Formula & Symmetry & System & lab value & Method & Remark & Result \\
\hline
TiOsIrAl & No. 216 & - & - & DFT (PBEsol) & - & volume 14 Å³/atom \\
ordered Sc$_{0.5}$Al$_{0.5}$N & No. 166 & pressure: 4 GPa & - & DD-r²SCANH & - & calculated band gap 2.0 eV \\
ClF (chlorine monofluoride) & No. 14 & pressure: 4.5 GPa & - & DFT-LDA & - & volume 14 Å³/atom \\
BaIrCl$_6$ & No. 166 & - & - & SevenNet-0 (machine-learned potential) & - & volume 27 Å³/atom \\
Cd4Pd2GaAl & P-6m2 & - & - & DFT (r2SCAN) & - & resistivity from phonons at 300 K (in the basal plane) 6.668 μΩ cm; resistivity from phonons at 300 K (along c) 22.08 μΩ cm; electron-phonon coupling constant λ 0.281; electrons' mean free path at 300 K 16.98 nm \\
Li$_2$CaTiO$_4$ & No. 121 & - & - & sX-LDA & - & calculated band gap 6.5 eV \\
RbNaCdF$_6$ & No. 149 & [11$\bar{2}$0]–[0001] shear strain: +1.5% & - & DFT (PBEsol) & - & lowest optical phonon at the zone centre (negative if imaginary) 43.26 cm⁻¹ \\
TaCo2Ga & I4/mmm & - & - & HSE03 & - & net moment 0.5 μB/atom \\
Mg$_6$InSn & No. 123 & - & - & hybrid DFT (HSE06) & - & bulk modulus 44 GPa \\
BaMgAl3 & I-4m2 & on the lattice of BaMgGa3 & - & OFR2 & - & density of states within about 0.2 eV of the Fermi level 0.361 states/eV per atom \\
ordered Hf$_{0.5}$Ti$_{0.5}$B$_2$ & No. 191 & 1/1 superlattice & - & HSEsol+SOC & - & calculated band gap 0.0 eV \\
Ti2TaSn & Cmcm & - & - & MS0 & - & energy of formation -0.3 eV/atom \\
Pt$_5$AgP & No. 123 & - & - & OFR2 & - & density of states within about 0.2 eV of the Fermi level 0.729 states/eV per atom \\
La$_6$As$_3$PSe$_2$ & No. 5 & - & - & DFT (PBEsol) & - & density of states within about 0.4 eV of the Fermi level 0.347 states/eV per atom; highest zone-centre vibration of the computed cell 235.2 cm⁻¹; energy of mixing from La3As2Se and La3P2Se in the Immm structure 0.899 meV/atom \\
β-gallium(II) sulfide & No. 194 & [1$\bar{1}$00]–[0001] shear strain: +2.4% & - & PET-MAD-S 1.6+D3(BJ) (machine-learned potential) & - & lowest optical phonon at the zone centre (negative if imaginary) 16.95 cm⁻¹ \\
Ti$_2$Pt & No. 12 & - & - & hybrid DFT (HSE06) & - & volume 16 Å³/atom \\
RuNiMgGa & No. 216 & - & - & LAK & - & energy of formation -0.3 eV/atom \\
PbCd3Zn2Se6 & Cm & - & - & DFT (PBEsol) & - & mean electronic relative permittivity 8.438; long-wavelength refractive index (mean over directions) 2.905 \\
PbSiS4 & I-4 & - & - & DFT (PBEsol) & - & volume 26 Å³/atom \\
Hf$_3$Co & No. 123 & - & - & PBEsol+SOC & - & density of states within about 0.2 eV of the Fermi level 1.079 states/eV per atom \\
Hg3PbS4 & P-43m & - & - & DFT-LDA & - & transverse speed of sound in a polycrystal 0.847 km/s; elastic Debye temperature 95.89 K \\
RhPtO2 & R-3m & - & - & HSE12s & - & volume 12 Å³/atom \\
AgSe2O5 & C2/c & - & - & r²SCAN+D3(BJ) & - & lattice constant a 12.37 Å; lattice constant b 5.585 Å; lattice constant c 7.470 Å; density 4.746 g/cm³; mean distance to the nearest neighbour 1.748 Å; β of the conventional cell 110.3 ° \\
BaNbP$_2$O$_8$ & No. 12 & +0.75% strain applied along the [100] axis & - & r²SCAN+rVV10 & - & volume 14 Å³/atom \\
BaSiTeO$_6$ & No. 188 & - & - & GW (G₀W₀@HSE06) & - & calculated smallest direct gap 6.982 eV \\
NaAgNb$_6$O$_{16}$ & No. 5 & - & - & DFT (r2SCAN) & - & density 5.267 g/cm³; mean distance to the nearest neighbour 1.911 Å; lattice constant a 9.701 Å; lattice constant b 11.88 Å; lattice constant c 5.166 Å; β of the conventional cell 91.32 ° \\
V$_3$Mo$_2$Rh & No. 123 & keeping the Ta$_3$Mo$_2$Rh lattice & - & DFT (r2SCAN) & - & resistivity times mean free path, ρλ (along c) 22.58 10⁻¹⁶ Ω m² \\
ordered PbSe$_{0.5}$S$_{0.5}$ & No. 12 & - & - & DFT (r2SCAN) & without LO-TO splitting & top optical phonon 203 cm-1 \\
NaAg$_2$AlF$_6$ & No. 225 & - & - & DFT (r2SCAN) & - & calculated band gap 2.7 eV \\
Ta3Nb4 & I4/mmm & -1.5% biaxial strain in the (110) plane & - & DFT (r2SCAN) & - & volume 18 Å³/atom \\
BeSe (beryllium selenide) & No. 129 & +0.5% strain applied along the [100] axis & unstrained BeSe (zincblende, F-43m): smallest direct gap = 5.5 eV (direct gap at zone centre) & HISS & - & calculated smallest direct gap 3.916 eV \\
Zr$_6$C$_5$ & No. 12 & - & - & hybrid DFT (HSE06) & doubtful: it includes the strain energy of another functional's geometry & energy of formation -1.0 eV/atom \\